glassy InGaZnO4, O atom (bonded to 2 In, 1 Ga and 1 Zn; 3.97 Å from the defect) at interstitial H (charge -1; as H on metal; nearest metals Zn at 1.6 Å, In at 2.1 Å, Zn at 2.8 Å, In at 3.0 Å and Ga at 3.3 Å)
functional: r2SCAN meta-GGA
remark: not checked against measurements; a learned potential made the glass; usually not the lowest form at this charge; without the cell's charged background, about 0.2 eV higher per unit of positive charge; with the core hole its sign may differ
initial-state ΔBE(O 1s) vs. the O mean in the defect-free film: 0.42 eV
O 1s binding energy shift without final-state effects, relative to the same atom in the absence of the defect: 0.13 eV